Simulation summary

* Au$_2$Cu$_3$(0001) slab in R$\bar{3}$m, 7.1 Å thin film: DFT (r2SCAN) (remark: doubtful) DOS near E$_F$ (about ±0.2 eV) 0.206 states/eV per atom
* Au$_3$Cu, (0001) slab, t$_{film}$ ≈ 12 Å, surface ∥ parent {0001}_hex: DFT-PBEsol (remark: doubtful) DOS near E$_F$ (about ±0.2 eV) 0.321 states/eV per atom
* Hf$_3$ZrC$_2$Sn$_2$(11$\bar{2}$0) slab in P3m1, 6.6 Å thin film: DFT (r2SCAN) DOS near E$_F$ (about ±0.2 eV) 0.560 states/eV per atom
* Y2IrNi in Fm-3m, (110) surface, 11.9 Å film: DFT (r2SCAN) DOS near E$_F$ (about ±0.2 eV) 0.532 states/eV per atom
* V$_5$Sb$_4$(110) slab in I4/m, 13.8 Å thin film: DFT (LDA) DOS near E$_F$ (about ±0.2 eV) 0.757 states/eV per atom
* SrIrZn$_2$(11$\bar{2}$0) slab in R$\bar{3}$m, 8.6 Å thin film: MS-B86bl DOS near E$_F$ (about ±0.2 eV) 0.404 states/eV per atom
* CoPt2 in I41/amd, (110) surface, 6.7 Å film: DFT-PBEsol DOS near E$_F$ (about ±0.2 eV) 1.335 states/eV per atom, degree of spin polarisation around E$_F$ -42.99 %, maximum local spin moment 2.109 μB
* Hf$_4$NiSn(101) slab in P4/mcc, 6.3 Å thin film: r2SCAN+rVV10 DOS near E$_F$ (about ±0.2 eV) 0.948 states/eV per atom
* YAu$_6$Al(010) slab in C2/m, 10.8 Å thin film: DFT-PBEsol (remark: doubtful) DOS near E$_F$ (about ±0.2 eV) 0.317 states/eV per atom
* NiSnSb(0001) slab in R$\bar{3}$m, 14.1 Å thin film: DFT (LDA) DOS near E$_F$ (about ±0.2 eV) 0.556 states/eV per atom
* CaScTaIr$_2$, (100) slab, roughly 9 angstroms thick: DFT (r2SCAN) DOS near E$_F$ (about ±0.2 eV) 0.827 states/eV per atom
* Sr3PdSn3Bi2, (10-10) film, about 14 Å thick (on the ordered crystal's own axes), with Eu for the outermost Sr: hybrid DFT (HSE06) DOS near E$_F$ (about ±0.2 eV) 0.245 states/eV per atom, degree of spin polarisation around E$_F$ -2.20 %, maximum local spin moment 6.967 μB
* rock-salt uranium antimonide: DFT-PBEsol DOS near E$_F$ (about ±0.2 eV) 3.694 states/eV per atom, ⟨v$_F$⟩ 0.898 10⁵ m/s, degree of spin polarisation around E$_F$ 86.14 %, maximum local spin moment 2.244 μB [observed: ordered moment = 2.82 μB (rock-salt, for U, neutron scattering)]
* Hf$_3$PtAl$_3$Ge$_2$(10$\bar{1}$0) slab in P$\bar{6}$2m, 11.7 Å thin film: r2SCAN+SOC DOS near E$_F$ (about ±0.2 eV) 0.449 states/eV per atom
* Ti2MoGe2Si4, (001) film, about 13 Å thick (on the ordered crystal's own axes), with Sn for the outermost Si: HSEsol DOS near E$_F$ (about ±0.2 eV) 0.237 states/eV per atom, degree of spin polarisation around E$_F$ -2.39 %, maximum local spin moment 1.082 μB
* Ti6Ta2Mo in P-3, (11-20) surface, 3.9 Å film: hybrid DFT (HSE06) DOS near E$_F$ (about ±0.2 eV) 0.873 states/eV per atom
* Hf2PSe2 in R-3m, sheet, 1 layer: DFT (LDA) DOS near E$_F$ (about ±0.2 eV) 0.303 states/eV per atom
* SrMg$_4$(100) slab in I4/m, 10.8 Å thin film: hybrid DFT (HSE06) (remark: doubtful: the cells may differ in a second way, such as a distortion that only some of them made, so their differences needn't come from the stated change) DOS near E$_F$ (about ±0.2 eV) 0.523 states/eV per atom
* VPt$_4$(101) slab in I4/m, 9.8 Å thin film: WC DOS near E$_F$ (about ±0.2 eV) 1.092 states/eV per atom
* Pd$_2$ZnIn$_2$, (100) slab, film thickness ~10 Å, plane indexed on the ordered lattice, Tl replacing the outermost In atoms: r2SCAN-L DOS near E$_F$ (about ±0.2 eV) 0.422 states/eV per atom
* Ta$_2$NbAl$_2$, (100) slab, film thickness ~14 Å, plane indexed on the ordered lattice, Ga replacing the outermost Al atoms: hybrid DFT (HSE06) DOS near E$_F$ (about ±0.2 eV) 0.447 states/eV per atom
* HfZrNbS$_6$ in P312, 2D sheet, 1L: DFT (r2SCAN) DOS near E$_F$ (about ±0.2 eV) 0.509 states/eV per atom
* Ti$_7$Nb$_3$, (100) slab, thickness t ≈ 13 Å (ordered-cell indices): DFT-PBEsol DOS near E$_F$ (about ±0.2 eV) 1.653 states/eV per atom
* TiRu5Al4 in P4/mmm, (110) surface, 4.2 Å film: HISS DOS near E$_F$ (about ±0.2 eV) 0.479 states/eV per atom